* Ta11W [Cmmm], (010) surface, 20.8 Å film: HSE06 hybrid DFT density of states within about 0.2 eV of the Fermi level 0.948 states/eV per atom
* In2NiPd [Fm-3m]: DFT (PBEsol) density of states within about 0.4 eV of the Fermi level 0.440 states/eV per atom
* NiRhSi4 [R-3m]: r2SCAN meta-GGA density of states within about 0.2 eV of the Fermi level 0.170 states/eV per atom
* Pd5Ag2 [C2/c]: rev-vdW-DF2 density of states within about 0.4 eV of the Fermi level 1.326 states/eV per atom